transition-state theory on r2SCAN+rVV10 run on amorphous HfO2 with 6.7 OH/nm², reaction [C5H7O2]* + HfCl4 → Cl* + [C5H7O2]HfCl3* at a full inhibitor layer of acetylacetone (enol) (bound by Hacac + OH* → C5H7O2* + H2O; 3.3 per nm²), 1.19 nm² cell, gas at 10 Pa (remark: not checked against measurements; from a constrained structure, not a true saddle; in the adsorbed product the ligand only bridges to the surface; one patch of a glass that a learned potential made; the product can fall back, so it assumes a further step that takes 1 s; the top may be a constrained point on the way into the layer; with estimated vibrations) finished: common logarithm of the net per-site reaction rate in s⁻¹ at 150 °C, competition from other reactions ignored = 4.1, common logarithm of the net per-site reaction rate in s⁻¹ at 250 °C, competition from other reactions ignored = 3.3, common logarithm of the net per-site reaction rate in s⁻¹ at 350 °C, competition from other reactions ignored = 0.7